First-principles data

- α-quartz SiO₂(0001) with a silanol number of 9.7 OH/nm² (all geminal), etch step (*O)2SiF2 + CH2F2(g) → (*O)SiF3 + *OCH2F (CH2F2 breaking the Si-O back bond), supercell cross-section 1.44 nm²: rev-vdW-DF2//r2SCAN+rVV10 (remark: r2SCAN+rVV10 missed its lab check on barriers; a lower path may exist) activation barrier (from the adsorbed state) 2.99 eV, transition-state energy (relative to the separated reactants) 2.66 eV, reverse barrier 1.20 eV
- H/Si(001)-(2×1), H-covered everywhere but the reaction site, reaction PH3(g) → PH2* + H* (dissociative adsorption) at the two atoms of one dimer (bare Si and bare Si), periodic surface cell, 2.36 nm²: r2SCAN+rVV10 (remark: this method missed its lab check on barriers) activation barrier (from the adsorbed state) 0.58 eV, transition-state energy (relative to the separated reactants) -0.51 eV, reverse barrier 1.98 eV